First-principles data

Formula & Symmetry & System & Theory & Remark & Hole eff. mass (directional harmonic avg.) [m_e] \\
\hline
O6Sc2SiZn & P21/c & +2.25% shear strain between [100] and [010] & DFT (LDA) & doubtful & 2.304 \\
perovskite KO3Ta & - & -1% biaxial strain in the (001) plane & DFT (r2SCAN) & doubtful & 1.451 \\
Al3AsGaP3 & Cm & -1% biaxial strain in the (001) plane & DFT-PBE & - & 0.276 \\
K3BiSbCl9 & P3m1 & - & DFT-PBEsol & - & 0.977 \\